First-principles data

[HSE06 on r²SCAN geometries] amorphous InGaZnO₄ generated with a cooling rate of 270 K/ps, O atom (bonded to 3 In and 1 Ga; 3.59 Å from the defect) at an O vacancy (charge 0; the missing O was bonded to 2 In and 1 Ga; nearest metals Ga at 1.7 Å, In at 2.0 Å, In at 2.5 Å, Zn at 2.9 Å and In at 3.0 Å) (remark: such values missed their lab check; a learned potential made the glass): C_Q(¹⁷O) = 1.29 MHz
[HSE06] alpha-quartz SiO₂, P_Si–Oᵢ center, charge 0, spin 1/2, about C2 symmetry, nucleus: Si with 4 O at 1.61 to 1.62 Å, 3.26 Å from the atom with the most spin, mean of 2 alike: atomic spin population (Voronoi partitioning) = 0.000 electrons